Simulation summary

Zr2TiGeO8 [Pmmm] was studied in SOGGA11-X (remark: doubtful: it includes the strain energy of another functional's geometry), where its excess enthalpy over a mechanical mixture of Pmmm Zr3GeO8 and Pmmm Ti3GeO8 equals 51.31 meV per atom.